DFT results

With DFT (PBEsol), we obtain for Ru3Sn4 (R-3m) an elastic stiffness c33 of 232.8 GPa, an elastic stiffness c44 of 50.27 GPa, a Poisson's ratio from the Hill-averaged bulk and shear moduli of 0.347, an isotropic aggregate V$_P$ of 4.691 km s⁻¹, a S-wave velocity of the polycrystalline material of 2.270 km s⁻¹ and a Debye temperature (elastic) of 288.7 K.
Calculations on PtCaO$_3$ (P6$_3$22, hexagonal) with r2SCAN+D3(BJ) yield an E$_f$ of -1.73 eV/atom.
Calculations on Ni$_5$Lu (P6/mmm, hexagonal) with DFT (PBEsol) yield a density of states within about 0.2 eV of the Fermi energy of 1.077 states/eV per atom, an electron spin polarization in an energy window around E$_F$ of -17.16 % and a largest atomic spin magnetic moment of 0.351 Bohr magnetons.
With HSEsol, we obtain for CrTiP (P$\bar{6}$2m, hexagonal) ((0001) plane strained biaxially by +2.4%) a density of states within about 0.2 eV of the Fermi energy of 0.297 states/eV per atom, a strain energy E$_s$ of 21.10 meV per atom and a ⟨σ$_∥$⟩ (tension positive) of 11.25 GPa.
With DFT (PBEsol), we obtain for SnSr$_2$S$_3$ (C2/c, monoclinic) a m$_h$* (harmonic average over directions) of 0.910 m0 and a ΔE vs. Immm order of 0.216 meV per atom.
Calculations on Ti$_3$Fe$_4$Si (Im$\bar{3}$m, cubic) with r2SCAN meta-GGA yield a volume per atom of 12.0 Å³ per atom.
Calculations on MnCo4Ga5 (P4/mmm) with DFT (PBEsol) yield an E$_f$ of -0.30 eV/atom.
With mBEEF, we obtain for AlGaCu$_2$O$_2$Se$_2$ (C2, monoclinic) (remark: doubtful: it includes the strain energy of another functional's geometry) an E$_f$ of -1.06 eV/atom.